Calculated properties

| Formula | System | Method | Remark | ΔEB(Nb 3d) relative to Nb_Hf (q = +1) [eV] |
|---|---|---|---|---|
| monoclinic HfO2 | hafnium-site barium next to hafnium-site niobium (Ba(Hf)–Nb(Hf)), charge -1, atom: Nb with 7 O at 1.87 to 2.37 Å, part of the defect | HSE06 ΔSCF on r²SCAN geometries | such values missed their lab check, which had only other elements | -0.77 |